The reaction MoF6 → MoF5* + F* on aminated monoclinic HfO2(001), with 3.8 bridging NH2 and 3.8 bridging OH per nm² (1.06 nm² cell) was studied in HSE06-D3(BJ)//r2SCAN+rVV10 (remark: r2SCAN+rVV10 missed its lab check on barriers; other bonds change too; the slab has a lower form), where its transition-state energy (relative to the separated reactants) equals -1.08 eV.